* splitting of adsorbed SiH3F into adsorbed SiH3 and one fluorine adatom on the silicon-terminated (210) face of HfSi (axis lengths b < c < a): optB88-vdW//rev-vdW-DF2 (remark: not checked against measurements) surface reaction energy ΔE, each adsorbate in its own cell -0.28 eV
* amorphous mixed oxide of indium, gallium and zinc in the atomic proportions 1:2:1, Ga atom (bonded to 4 O; 3.89 Å from the defect) at an O vacancy with one H 2.4 Å away (charge -1; as H on metal; the missing O was bonded to 3 Ga; the metals nearest to the vacant site are Ga at 1.4 Å, Zn at 2.0 Å, Ga at 2.3 Å, Zn at 3.0 Å and Ga at 3.2 Å): HSE06 on r²SCAN geometries (remark: such values missed their lab check; a learned potential made the glass; metals trap two of the electrons, and in HSE06 such forms are almost never as stable as charge +1; the sign means little, as η is near 1) C_Q(⁷¹Ga) 15.8 MHz
* Ge(110)-H surface, reaction Ga(CH3)3(g) + H* → Ga(CH3)2* + CH4(g) (exchange with a surface group; the two bonds swap partners) at a surface Ge atom, 1.36 nm² cell: ωB97M-V//r²SCAN+rVV10 with a CCSD(T) cluster correction (remark: not checked against measurements) activation barrier relative to the adsorbed state 1.31 eV, TS energy vs. separated reactants 0.85 eV, reverse barrier from the adsorbed products 2.10 eV, overall activation energy, largest rise from any state to a later one, with desorption included 1.31 eV
* ZrN [Fm-3m], V on Zr's site: RPBE on r²SCAN geometries (remark: not checked against measurements) dissolution energy of V with elemental bulk V and Zr as reference states 1.88 eV
* hafnium oxide [Pca21, No. 29], defect pair of fluorine at the oxygen position and yttrium at the hafnium position, charge +1, spin 1/2, on the O site with 3 Hf at a mean 2.10 Å, about C1 symmetry, nucleus: Y with 6 O at 2.19 to 2.36 Å and 1 F at 2.20 Å, part of the defect, 2.36 Å from the atom with the most spin: DD-PBE0 on HSE06 geometries (remark: the electron may be partly the host's own) net spin within the atom's Voronoi cell -0.002 electrons
* 4H-silicon carbide [P63mc, No. 186], defect pair of gallium at the silicon position and sulfur at the carbon position, 4H polytype, charge 0, spin 1/2, on the hexagonal site of C and the hexagonal site of Si, about C1 symmetry, nucleus: S with 3 Si at 2.16 to 2.19 Å and 1 Ga at 2.28 Å, part of the defect, 2.19 Å from the atom with the most spin: DD-PBE0 on HSE06 geometries (remark: may not be the lowest state of this charge; the cell is far too small for this state; sensitive to the k-mesh) ³³S nuclear quadrupole coupling constant 6.32 MHz, net spin within the atom's Voronoi cell 0.025 electrons
* (0001)-oriented wurtzite AlN between short-circuited titanium-terminated TiN(111) electrodes, 8 cation planes thick, rock-salt TiN strained to fit the film, abrupt single-domain model, with 1/3 N removed for each outermost cation at its top interface, at the top electrode: spin-polarized r²SCAN+rVV10 on geometries relaxed without spin (remark: the same calculation in r2SCAN+rVV10 missed its lab check; sensitive to spin; includes any change in the interface's bonding) change in electron Schottky barrier height on polarization reversal (P away from minus toward the electrode) -0.70 eV
* Mo(HBr)NBr2* → MoNBr2* + HBr* on the Mo/N-terminated β-Mo2N(001) surface: harmonic transition-state theory on optB88-vdW//rev-vdW-DF2 (remark: the same calculation in rev-vdW-DF2 missed its lab check on barriers; a bond is so stretched that an adsorbate may be little more than its pieces; the saddle has no imaginary mode on a rigid slab) decadic logarithm of the forward rate coefficient in s⁻¹ at 200 °C 12.2, decadic logarithm of the forward rate coefficient in s⁻¹ at 300 °C 12.2, decadic logarithm of the forward rate coefficient in s⁻¹ at 400 °C 12.2
* amorphous Ga2O3, O atom (neighbours Ga at 1.84 Å (which has 4 O), Ga at 1.87 Å (4 O), Ga at 1.94 Å (4 O)), defect-free, quenched sample 7, 1 eV broadening, energy scale calibrated to ZnO's measured peak: LAK with a full core hole on r²SCAN geometries (remark: not checked against measurements; a learned potential made the glass) O K-edge absorption cross section at the 1st of 2 peaks 1.47 Mb, X-ray absorption cross-section σ at the 2nd of 2 O K-edge peaks 0.43 Mb
* HCOOH* → CHOH* + O* on Mo(110) precovered with 2.7 N(CH3)2/nm², 1.12 nm² cell: RPBE//rev-vdW-DF2 (remark: not checked against measurements) surface reaction energy ΔE, each adsorbate in its own cell -1.34 eV
* solid BiNi(thd)2(hfac)3, molecular crystal, space group P21/c, 4 formula units per primitive cell, an ordered model of a disordered crystal: rev-vdW-DF2 (remark: this method missed its lab check on differences between like compounds; this functional's sublimation energies depend on the pseudopotentials) energy of sublimation in the static-lattice approximation 189.6 kJ/mol, ΔH_sub(298 K) estimated as ΔE_static − 2RT 184.6 kJ/mol, cohesive energy of the crystal relative to unrelaxed molecules 205.7 kJ/mol, intramolecular energy change on going from the crystal conformation to the relaxed gas-phase conformation -16.1 kJ/mol
* aqueous species Hf(C2O4)2(OH)2(H2O)²⁻, pentagonal bipyramidal, singlet, ligand bound by 4 carboxyl O; ligand, in any protonation state: oxalate: ωB97M-V/SMD//B3LYP-D4 with 12 explicit outer waters net intrinsic atomic orbital charge of the outer-sphere water molecules -0.30 e
* CH3CH* → CH3C* + H*, Al/Cu-terminated η2-CuAl(001), axes b < c < a: optB88-vdW//rev-vdW-DF2 (remark: not checked against measurements) surface reaction energy ΔE, each adsorbate in its own cell 0.58 eV
* hydroxylated (101) face of α-cristobalite SiO2 with 4.9 OH nm⁻² present as single silanols, band of the bend of CH bonded to two C and Ru (mixed with the C-C stretch of CH bonded to two C and Ru; the 3rd highest in wavenumber of 5 such; 2 modes per cell) at the reacting site before the step O-Ru(C5H5)* + HCOOH → O-Ru(O2CH)* + CpH (earlier: RuCp2 binds at O-H and loses Cp as CpH), 1.6 nm² cell: DFT (PBEsol) (remark: not checked against measurements) infrared band strength per cell for out-of-plane polarisation 5.3 km/mol
* HZO [P21, No. 4], platinum interstitial defect, an ordered alloy: r²SCAN with HSE06 band edges (remark: a lower state may be missing; spin-orbit coupling matters here, and is left out; less sure for a partly filled d or f shell; a charge may not be stable; the host's gap may be too narrow; the guest may have taken a host atom's site) E(2-/3-) - E_VBM 4.99 eV, E_CBM - E(2-/3-) 0.71 eV, E(3-/4-) - E_VBM 5.01 eV, E_CBM - E(3-/4-) 0.69 eV
* reaction of the OH⁻ anion with SiF3–N(CH3)2 (model compound for SiCN) that cleaves the Si–N linkage in water, 3 further explicit waters, etchant at 1 mol/L, associative path: PBE0-D3(BJ)/SMD//B3LYP-D4 (remark: this method missed its lab check) Gibbs energy change ΔG for forming the prereaction complex from the separated reactants at 25 °C 36.0 kJ/mol, Gibbs free energy difference ΔG at 25 °C of transition state 1 (Si-O formation accompanied by H transfer) with respect to the sum of the isolated reactants 48.5 kJ/mol, free energy of intermediate 1 (adduct) at 25 °C with respect to the separated reactants -43.8 kJ/mol, ΔG of TS2 vs. separated reactants (H transfer, 25 °C) -36.4 kJ/mol, free energy of intermediate 2 (an adduct) with respect to the isolated reactants at 25 °C -52.6 kJ/mol, ΔG(TS3, 2 H transfers) vs. separated reactants at 25 °C -48.5 kJ/mol